| Compound | Symmetry | Case | Theory | Result |
|---|---|---|---|---|
| monoclinic Mo2S7SeW2 | Pm, #6 | -1.6% biaxial strain in the (001) plane | PET-OMAD-S+D3(BJ) (machine-learned potential) | strain energy 8.312 meV atom⁻¹; mean in-plane stress σ∥ (positive = tensile) -5.131 GPa |
| PtPdGeSi | Pmc21 | - | PBE | DOS within ~0.2 eV of EF 0.250 states/eV per atom |
| orthorhombic Al3GdNi | Pnma, #62 | - | PBE+U | volume per atom 17.8 A^3/atom |
| orthorhombic Al2AsIn2Sb3 | Imm2, #44 | at 0.5 GPa | PBEsol+D3(BJ) | DOS within ~0.2 eV of EF 0.477 states/eV per atom |